interstitial H in amorphous InGaZnO4, Fermi level at the conduction band minimum, against ½H2 by DD-PBE0 (remark: a learned potential made the glass; not checked against measurements) => σ(E_f) over sites, q = +1 0.25 eV, RMS deviation of the formation energy from its site average (q = -1, q = -1 limited to hydride configurations) 0.32 eV